Calculated properties

protolysis of C₅H₈NO₄⁻ in water (C₅H₈NO₄⁻ ⇌ C₅H₇NO₄²⁻ + H⁺), ligand, in any protonation state: L-glutamate
functional: PBE0-D3(BJ)/SMD//B3LYP-D4 with 12 explicit outer waters
remark: the method's mean absolute error on like measurements is 1.6 log units
pKa value at 25 °C: 9.4

GaN, As hopping between interstitial positions, path: the lowest for long-range travel within one plane, charge +3
functional: HSE
remark: a rival form or path lies close; not checked against measurements
pressure derivative of the migration barrier, dE_m/dP: 0.4 Å3
rate of change of the diffusion barrier with equibiaxial tensile strain in the (001) plane: -199 meV/%
minimum strain derivative of the migration barrier over orientations, uniaxial stress along [100] (tensile strain positive): -131 meV/%
maximum strain derivative of the migration barrier over orientations, uniaxial stress along [100] (tensile strain positive): -26 meV/%

antipolar orthorhombic (Pbca) ZrO₂ with Si on 6.25% of cation sites and uncompensated O vacancies on 1.56% of O sites, cell and ions relaxed to zero stress, single Zr₃₀Si₂O₆₃ SQS cell
functional: r²SCAN+rVV10
remark: not checked against measurements
shortest lattice parameter of the pseudocubic cell: 5.023 angstrom
middle pseudocubic lattice parameter: 5.089 angstrom
pseudocubic long-axis length: 5.238 angstrom

gaseous Ir(chd)⁻, anion of: (1,3-cyclohexadiene)iridium
functional: ωB97M-V//ωB97X-D3(BJ)
2S+1 (ground state): 3